- HfMoO5 (space group Cm): PET-MAD-S 1.6 (machine-learned potential) (remark: without LO-TO splitting) highest optical phonon frequency at Γ 899 cm^-1